Calculations on gaseous TiCl4(PH3) (name: tetrachloro(phosphine)titanium) with ωB97X-D3(BJ) yield a shortest Ti–Cl bond length (central atom to ligand) of 2.190 Å, a maximum Ti–Cl distance (central atom to ligand) of 2.202 Å, an interatomic distance d(Ti-P) of 2.623 Å, a minimum bond angle θ(Cl–Ti–Cl) of 99 degrees, a maximum Cl-Ti-Cl angle of 118 degrees and a narrowest Cl–Ti–P angle of 81 degrees.